Calculated properties

The (1 0 0) surface plane of Cu1 P2 Zr1 [P4/nmm, #129] (d_slab = 8.9 Å) was studied in HSE06 (remark: doubtful), where its DOS within ~0.2 eV of E_F equals 0.291 states/eV per atom.
Within HISS, the (11-20) surface plane of Co1 Fe2 Ni1 [R3m, #160] (d_slab = 7.4 Å) (remark: doubtful: the cells may differ in a second way, such as a distortion that only some of them made, so their differences needn't come from the stated change) is found to have a DOS within ~0.2 eV of E_F of 0.168 states/eV per atom and a spin polarization around the Fermi energy of 44.06 %.
Within BEEF-vdW, the (0 1 0) surface plane of Al1 Ca1 Pt1 [Pbcm, #57] (d_slab = 7.5 Å) (remark: doubtful) is found to have a DOS within ~0.2 eV of E_F of 0.461 states/eV per atom.
Within optB86b-vdW, the (11-20) surface plane of C1 Nb1 Ta1 [P3m1, #156] (d_slab = 6.2 Å) is found to have a DOS within ~0.2 eV of E_F of 0.939 states/eV per atom.
Within PBEsol, the (1 0 0) surface plane of Fe1 Hf1 Mn1 Si2 [I-4m2, #119] (d_slab = 7.4 Å) is found to have a DOS within ~0.2 eV of E_F of 0.843 states/eV per atom, a spin polarization around the Fermi energy of -9.82 % and a largest atomic spin magnetic moment of 2.708 μ_B.
Within r2SCAN, the (1 0 0) surface plane of B2 La2 N3 Ni2 Y1 [I4/mmm, #139] (d_slab = 5.5 Å) (remark: doubtful) is found to have a DOS within ~0.2 eV of E_F of 0.475 states/eV per atom.
Within r2SCAN+SOC, Ba2Pt2In [C2/c] is found to have a DOS within ~0.2 eV of E_F of 0.373 states/eV per atom.
The (101) surface of Hf4CuP [P4/mcc] (8.1 Å film) was studied in r2SCAN+SOC, where its DOS within ~0.2 eV of E_F equals 0.805 states/eV per atom.
The (0001) surface of Ag3Zn3In [P63/m] (11.6 Å film) was studied in HSE12s, where its DOS within ~0.2 eV of E_F equals 0.237 states/eV per atom.
Within HSE06, the (10-10) surface plane of Hf6 Ti2 Zr1 [P6/mmm, #191] (d_slab = 8.4 Å) is found to have a DOS within ~0.2 eV of E_F of 0.577 states/eV per atom.
Within PBEsol, Au1 Nb3 [P4/mmm, #123] is found to have a DOS within ~0.2 eV of E_F of 0.952 states/eV per atom and an average Fermi velocity of 3.630 10⁵ m/s.
Within vdW-DF, the (100) surface of Sr2Mn3As2O2 [I4/mmm] (5.8 Å film) is found to have a DOS within ~0.2 eV of E_F of 0.526 states/eV per atom, a spin polarization around the Fermi energy of -45.80 % and a largest atomic spin magnetic moment of 4.115 μ_B.
Al1 Ba2 Pd6 Sb1 [R-3m, #166] was studied in PBEsol, where its DOS within ~0.2 eV of E_F equals 0.352 states/eV per atom, its shear modulus (VRH average) equals 15.00 GPa, its VRH Young's modulus equals 42.44 GPa, its single-crystal elastic constant C11 equals 134.4 GPa, its single-crystal elastic constant C12 equals 70.56 GPa and its single-crystal elastic constant C13 equals 59.74 GPa.
Within WC, the (11-20) surface of Zr4GeC2S [P-6m2] (6.7 Å film) is found to have a DOS within ~0.2 eV of E_F of 0.579 states/eV per atom.
A thin (010)-oriented layer of Mo2 Rh1 Ta3 (approx. thickness: 13 Å, orientation: {110} (parent cubic basis)) was studied in PBEsol, where its DOS within ~0.2 eV of E_F equals 0.850 states/eV per atom.
Within PBEsol, Al1 Pt2 Sc3 [Immm, #71] is found to have a DOS within ~0.2 eV of E_F of 0.656 states/eV per atom, a shear modulus (VRH average) of 37.73 GPa, a VRH Young's modulus of 102.2 GPa, a Poisson's ratio (Voigt–Reuss–Hill average) of 0.354, a longitudinal sound velocity v_l (polycrystalline) of 4.496 km s⁻¹ and a shear sound speed (polycrystalline) of 2.137 km s⁻¹.
The (010) surface of Ag2Cu7Al3 [Imm2] (16.6 Å film) was studied in HSE06, where its DOS within ~0.2 eV of E_F equals 0.221 states/eV per atom.
The (0 0 1) surface plane of Ge6 Mo1 Ti2 [C222, #21] (d_slab = 20.1 Å) was studied in r2SCAN+rVV10, where its DOS within ~0.2 eV of E_F equals 0.553 states/eV per atom.
Within PBEsol, the (11-20) surface plane of Al1 Pt1 Y4 Zn2 [R-3m, #166] (d_slab = 5.0 Å) is found to have a DOS within ~0.2 eV of E_F of 1.071 states/eV per atom.
A thin (001)-oriented layer of Ge2 La1 Pd1 (≈9 Å thick, La → Lu substitution at the outermost La sites) was studied in r2SCAN, where its DOS within ~0.2 eV of E_F equals 0.462 states/eV per atom.
Within r2SCAN+rVV10, the (1 0 0) surface plane of Ni1 P1 Rh1 [P4/nmm, #129] (d_slab = 5.2 Å) is found to have a DOS within ~0.2 eV of E_F of 0.507 states/eV per atom.
Within r2SCAN+D3(BJ), the (0 1 0) surface plane of C1 Si6 Sn3 [Imm2, #44] (d_slab = 5.9 Å) is found to have a DOS within ~0.2 eV of E_F of 0.285 states/eV per atom.
Within HSE06, the (0 1 0) surface plane of Mo3 Nb1 W2 [Cmmm, #65] (d_slab = 9.5 Å) is found to have a DOS within ~0.2 eV of E_F of 1.060 states/eV per atom.
The (0 0 1) surface plane of S4 Sn1 V1 [P2_1/c, #14] (d_slab = 9.3 Å) was studied in PBEsol+SOC, where its DOS within ~0.2 eV of E_F equals 0.376 states/eV per atom, its largest atomic spin magnetic moment equals 1.647 μ_B and its maximum absolute m_orb over all atomic sites equals 0.028 μ_B.
Within PBEsol, TaCo5Al4 [P4/mmm] is found to have a DOS within ~0.2 eV of E_F of 0.418 states/eV per atom, a shear modulus (VRH average) of 118.1 GPa, a VRH Young's modulus of 295.8 GPa, a single-crystal elastic constant C11 of 336.4 GPa, a single-crystal elastic constant C12 of 123.6 GPa and a single-crystal elastic constant C13 of 135.6 GPa.
Within N12, the (10-10) surface of RhIn2 [P-62m] (19.2 Å film) is found to have a DOS within ~0.2 eV of E_F of 0.452 states/eV per atom.
Within r2SCAN+SOC, YScRhPt [P4mm] (remark: doubtful) is found to have a DOS within ~0.2 eV of E_F of 0.440 states/eV per atom and an average Fermi velocity of 5.969 10⁵ m/s.
Within PBEsol, the (11-20) surface plane of Ba1 Cu2 Si1 [P6_3/mmc, #194] (d_slab = 10.3 Å) (remark: doubtful) is found to have a DOS within ~0.2 eV of E_F of 0.375 states/eV per atom.
Within r2SCAN+D4, the (110) surface of Cu4Zn5 [I4/mmm] (11.2 Å film) (remark: doubtful) is found to have a DOS within ~0.2 eV of E_F of 0.240 states/eV per atom.
gadolinium ditelluride (GdTe2) [P4/nmm, #129] was studied in HSE06 (remark: doubtful), where its DOS within ~0.2 eV of E_F equals 0.149 states/eV per atom.
The (1 0 0) surface plane of Au3 Pd4 Sc1 [I4/mmm, #139] (d_slab = 6.1 Å) was studied in r2SCAN, where its DOS within ~0.2 eV of E_F equals 0.379 states/eV per atom.
The (110) surface of MoCo2Al [P4/mmm] (5.7 Å film) was studied in r2SCAN, where its DOS within ~0.2 eV of E_F equals 0.947 states/eV per atom.